First-principles data

DFT (r2SCAN) run on tetragonal SnMg2SiN4 (I-42m), V_Sn⁰ center, in the tin-rich limit finished: unrelaxed defect formation energy = 7.89 eV, ΔM_net = 0.0 μ_B
DFT (r2SCAN) run on triclinic ordered Hf0.25Zr0.75O2 (P1), V_O⁰ center, lattice site 1a (0.81 0.75 0.3), μ_O at the O-rich limit finished: unrelaxed defect formation energy = 6.48 eV, ΔM_net = 0.0 μ_B
DFT (r2SCAN) run on YIr2Si2 (P4/nmm), neutral Ir vacancy, site 2a at 0.75 0.25 0, Ir-rich finished: unrelaxed defect formation energy = 2.91 eV, ΔM_net = 0.0 μ_B
DFT (r2SCAN) run on NbIr (P4/mmm), neutral Nb vacancy, Nb-rich finished: unrelaxed defect formation energy = 3.39 eV, ΔM_net = 0.0 μ_B
DFT (r2SCAN) run on kagome Sn2Fe3, V_Fe⁰ center, in the iron-rich limit finished: unrelaxed defect formation energy = 0.91 eV, ΔM_net = -1.6 μ_B
DFT (r2SCAN) run on monoclinic SrN (C2/m), V_Sr⁰ center, Sr-rich chemical potentials, position 4i, (x, y, z) = (0.35, 0, 0.11) finished: unrelaxed defect formation energy = 4.61 eV, ΔM_net = 2 μ_B
DFT (r2SCAN) run on LaS2 (Pnma), neutral La vacancy, La-rich finished: unrelaxed defect formation energy = 9.39 eV
DFT (r2SCAN) run on alpha-Ca, V_Ca⁰ center, in the calcium-rich limit finished: unrelaxed defect formation energy = 1.31 eV
DFT (r2SCAN) run on hexagonal ReHfSi (P-62m), V_Si⁰ center, Wyckoff position 2d (1/3, 2/3, 0.5), Si-rich conditions finished: unrelaxed defect formation energy = 4.40 eV, ΔM_net = 0.0 μ_B
DFT (r2SCAN) run on zeta-Mn2N, V_N⁰ center, in the nitrogen-rich limit finished: unrelaxed defect formation energy = 1.40 eV, ΔM_net = 0.2 μ_B
DFT (r2SCAN) run on tetragonal Cr2As (P4/nmm), V_Cr⁰ center, lattice site 2a (0.75 0.25 0), μ_Cr at the Cr-rich limit finished: unrelaxed defect formation energy = 0.31 eV, ΔM_net = 4.1 μ_B
DFT (r2SCAN) run on BaIr2In9 (P6/mmm), neutral Ir vacancy, Ir-rich finished: unrelaxed defect formation energy = 1.95 eV, ΔM_net = 0.0 μ_B
DFT (r2SCAN) run on hexagonal Ru3LaSi2 (P6/mmm), V_Si⁰ center, in the silicon-rich limit finished: unrelaxed defect formation energy = 3.91 eV, ΔM_net = 0.0 μ_B
DFT (r2SCAN) run on monoclinic Bi2Se3O9 (P2_1/c), V_O⁰ center, lattice site 4e, (x, y, z) = (0.41, 0.56, 0.34), at the O-rich chemical potential finished: unrelaxed defect formation energy = 2.89 eV, ΔM_net = 0.0 μ_B
r2SCAN+rVV10 run on orthorhombic SnAg2Se2S (Cmc2_1), V_Ag⁰ center, in the silver-rich limit finished: unrelaxed defect formation energy = 0.96 eV
DFT (r2SCAN) run on triclinic ordered Hf0.5Ti0.5O2 (P1), V_O⁰ center, lattice site 1a (0.26 0.57 0.16), μ_O at the O-rich limit finished: unrelaxed defect formation energy = 6.24 eV